DFT results

cobalt sesquiselenide, (0001) thin film, thickness ~10 Å, Fe replacing the outermost Co atoms; OFR2 (remark: doubtful: the cells may differ in a second way, such as a distortion that only some of them made, so their differences needn't come from the stated change); vacuum work function 5.14 eV